DFT results

We ran LDA on Pb2ZnGe2O7 (space group P-421m) and found that its theoretical band gap is 2.3 eV. We ran PBEsol+DMFT on Ti6Co5Cu (space group Immm) and found that its theoretical band gap is 0.0 eV. When RbNa2Au3BiSb (space group R3m) is calculated with SCAN, the theoretical band gap is 0.4 eV. When C₆H₆N₄O₂ (space group #2) (pressurized to 4 GPa) is calculated with HSE06+D3, the theoretical band gap is 3.8 eV. When AgAl₂CuS₄ (space group #121) (pressurized to 15 GPa) is calculated with r²SCAN, the theoretical band gap is 2.2 eV. We ran mBEEF on Rb3MnO4 (space group I-42m) (at 2 GPa) and found that its theoretical band gap is 2.1 eV. We ran r²SCAN on Pt₃Zr (space group #139) (using the ZrAl₃ cell parameters) and found that its theoretical band gap is 0.0 eV. We ran PBEsol on Na2SiS3 (space group Cmc21) and found that its theoretical band gap is 3.0 eV.